Calculated properties

CoCuSb (#216) by PBEsol → density of states within about 0.2 eV of the Fermi level 0.889 states/eV per atom, mean Fermi velocity 4.550 10⁵ m/s, elastic constant C11 120.1 GPa, elastic constant C12 127.8 GPa, elastic constant C44 19.39 GPa